First-principles data

Crystal & Space group & Theory & Remark & Bulk modulus [GPa] \\
\hline
Cd2HgZn2S5 & R3m & Stillinger-Weber (force field) & - & 78 \\
half-Heusler GaLiSi & - & vdW-DF-C09 & - & 61 \\
Ba2SiGeO6 & P21 & rigid-ion Morse (force field) & - & 37 \\
In2SeS & R3m & PBE+D3(BJ) & - & 29 \\
ordered W0.5Mo0.5Si2 & #65 & MACE-MPA-0 (machine-learned potential) & - & 277 \\
BiSbSeTe2 & #160 & PBE+D3(BJ) & - & 41 \\
ordered Ga2Se0.5S2.5 & #1 & PET-MAD-S 1.6+D3(BJ) (machine-learned potential) & - & 42 \\
ordered Al0.75In0.25N & #65 & DFT (PBE) & - & 222 \\
ordered Ge0.75Si0.25O2 & #10 & DFT (r2SCAN) & - & 266 \\
Al3YPN3 & #8 & MACE-MPA-0 (machine-learned potential) & - & 134 \\
In4Sb2AsP & #111 & DFT (PBE) & - & 44 \\
In2AlGaN4 & Pm & GFN1-xTB (tight binding) & - & 85 \\
Ta2AgLiO6 & #155 & DFT (PBEsol) & - & 165 \\
Al6As2PSb3 & #8 & DFT (PBE) & - & 58 \\
BaNa4K & #187 & MACE-MPA-0 (machine-learned potential) & - & 7 \\
FeCu5PtNi & Amm2 & PET-OMat-S (machine-learned potential) & - & 159 \\
Ge2SnN4 & #11 & PET-MAD-S 1.6+D3(BJ) (machine-learned potential) & - & 164 \\
Ni5Pt & #12 & MEAM (force field) & - & 201 \\
FePdSn4 & I422 & SevenNet-0 (machine-learned potential) & - & 70 \\
AlGaInAs3 & #156 & DFT-LDA & - & 70 \\
TeSe & #5 & MACE-MPA-0+D3(BJ) (machine-learned potential) & doubtful: it relaxed to a cell whose proportions differ from the given one's by over 8% & 27 \\
Sn2TiHfS8 & #12 & PET-OMat-S+D3(BJ) (machine-learned potential) & - & 46 \\
PbSrGe2O6 & #123 & MACE-MPA-0 (machine-learned potential) & - & 163 \\
NiAgCu2 & P-3m1 & EAM (force field) & - & 116 \\